First-principles data

r2SCAN run on interstitial hydrogen near the SiO2-on-Si0.5Ge0.5(001) interface, Si0.5Ge0.5 strained to Si, z = 0.4 Å into a-SiO2 (z = 0 at interface 2), nearest bonded atoms 1 Si at q = +1 and 1 Si at q = -1 (remark: one site in one model; one charge is only metastable; includes a wider rearrangement of the stack; its rebonding leaves an atom further out short of a bond; its depth differs with its charge; the same calculation in HSE06 missed its lab check) finished: (+1/0) charge transition level above the VBM of Si0.5Ge0.5 = -0.04 eV